Simulation summary

| formula | symmetry | system | theory | remark | formation energy [eV] |
|---|---|---|---|---|---|
| Ba$_5$Ge$_3$ | P4/ncc | neutral germanium self-interstitial (Ge$_{\mathrm{i}}$), 32-atom cell, Ba-rich | rev-vdW-DF2 | doubtful: it includes the strain energy of another functional's geometry | 1.9 |
| 2H-CuInO$_2$ | - | neutral indium self-interstitial (In$_{\mathrm{i}}$), 32-atom cell, from the pure elements | SevenNet-0 (machine-learned potential) | - | 1.1 |
| Be$_2$TaVB$_2$ | P-6m2 | neutral tantalum on the beryllium site (Ta$_{\mathrm{Be}}$), 24-atom cell, from the pure elements | MACE-MPA-0 (machine-learned potential) | - | 6.8 |
| In$_3$Ga$_3$P$_5$As | P3m1 | neutral arsenic on the gallium site (As$_{\mathrm{Ga}}$) (site 1 of 3), 36-atom cell, from the pure elements | PBE | doubtful | 1.9 |
| beta-W-type Nb$_3$In | - | neutral boron interstitial (B$_{\mathrm{i}}$), 32-atom cell, In-rich | PET-OMAD-S (machine-learned potential) | - | 1.4 |
| fluorite-type CoSi$_2$ | - | neutral silicon on the cobalt site (Si$_{\mathrm{Co}}$), 24-atom cell, Si-rich | MACE-MPA-0 (machine-learned potential) | - | 1.5 |
| Mo$_2$S$_3$Se | Pmn2$_1$ | neutral sulfur vacancy (V$_{\mathrm{S}}$) (site 3 of 3), 24-atom cell, from the pure elements | MACE-MPA-0+D3(BJ) (machine-learned potential) | - | 3.2 |
| GaP | R-3m | neutral Ga vacancy, 28-atom cell, Ga-rich | PBEsol | - | 2.9 |
| hexagonal close-packed Ti | - | neutral hydrogen interstitial (H$_{\mathrm{i}}$), 36-atom cell, from the pure elements | r2SCAN | - | -0.5 |
| rosiaite (PbSb$_2$O$_6$) | - | neutral antimony vacancy (V$_{\mathrm{Sb}}$), 27-atom cell, from the pure elements | MACE-MPA-0 (machine-learned potential) | - | 11.7 |
| SiGe | Cm | neutral Ge vacancy (site 2 of 5), 30-atom cell, Si-rich | PBE | doubtful: it includes the strain energy of another functional's geometry | 1.8 |
| C15 Laves phase TaV$_2$ | - | neutral tantalum vacancy (Vac$_{\mathrm{Ta}}$), 24-atom cell, V-rich | PBE | - | 5.1 |
| TiC | P6$_3$/mmc | neutral carbon vacancy (V$_{\mathrm{C}}$), 32-atom cell, C-rich | LDA | doubtful: it includes the strain energy of another functional's geometry | 1.9 |
| WMoSe$_2$Te$_2$ | P-6m2 | neutral selenium on the tungsten site (Se$_{\mathrm{W}}$), 24-atom cell, from the pure elements | rVV10 | - | 3.6 |
| SnGeO$_4$ | Cmmm | neutral germanium vacancy (V$_{\mathrm{Ge}}$), 24-atom cell, from the pure elements | optB86b-vdW | doubtful: it includes the strain energy of another functional's geometry | 11.6 |
| HfMoN$_2$ | P-6m2 | neutral molybdenum on the hafnium site (Mo$_{\mathrm{Hf}}$), 32-atom cell, from the pure elements | PET-OMAD-S (machine-learned potential) | - | 3.0 |